Computed values

Within r2SCANh, magnesium aluminum oxide (Mg7Al2O10) [P-1] is found to have an enthalpy of formation of -3.05 eV atom⁻¹.